Within HISS, a (100)-oriented surface of Na₃H₂I in Immm (8.6 Å thick film) is found to have an ionization energy of 5.82 eV.
Within mTASK, a (010)-oriented surface of AuSnSbTe₃ in P2₁/m (8.6 Å thick film) is found to have an ionization energy of 4.61 eV.
A (010)-oriented surface of Cu₂CdGeS₃Te in Cm (15.8 Å thick film) was studied in WC, where its ionization energy equals 5.39 eV.
Within HISS, a 2D sheet of Ta₂WMoO₁₁ in R3m (2 ML) (remark: doubtful) is found to have an ionization energy of 10.82 eV.
Within LDA, a (11-20)-oriented surface of LaTlSSe in R3m (10.7 Å thick film) is found to have an ionization energy of 4.50 eV.
Within SG4, a (11-20)-oriented surface of KAcSeTe in R3m (4.6 Å thick film) is found to have an ionization energy of 4.69 eV.
Within N12-SX, the (11-20) surface of K4CdBi2 in R-3m (9.1 Å film) is found to have an ionization energy of 2.96 eV.
A (11-20)-oriented surface of Cd₂STe in R3m (6.5 Å thick film) was studied in HSE, where its ionization energy equals 6.04 eV.
A (11-20)-oriented surface of Mg₂BiN in R-3m (6.6 Å thick film) was studied in GGA-PBEsol, where its ionization energy equals 3.83 eV.
A (010)-oriented surface of Ga₂SSe₂ in Cm (5.6 Å thick film) was studied in optPBE-vdW, where its ionization energy equals 6.04 eV.
A (010)-oriented surface of strontium tellurate in P2/c (12.1 Å thick film) was studied in PBEsol+D3(BJ), where its ionization energy equals 5.38 eV.
Within r2SCAN+D3(BJ), a sheet of Cu2TeBr6 in R-3 (2 layers) is found to have an ionization energy of 5.97 eV.
The (100) surface of CdHg4Se4Te in I-4m2 (4.4 Å film) was studied in HSE, where its ionization energy equals 5.66 eV.
A thin (11-20)-oriented layer of Sr₂AsI (thickness t ≈ 9 Å (ordered-cell indices), N substitution at the outermost As sites) was studied in r²SCAN, where its ionization energy equals 2.72 eV.
A (100)-oriented surface of MgLa₂SiO₆ in I4/m (10.7 Å thick film) was studied in optPBE-vdW, where its ionization energy equals 6.19 eV.
Within HSEsol+SOC, a (100)-oriented surface of Ag₂AuVS₄ in I-42m (8.3 Å thick film) (remark: doubtful: this k-mesh is coarse for a metal) is found to have an ionization energy of 6.16 eV.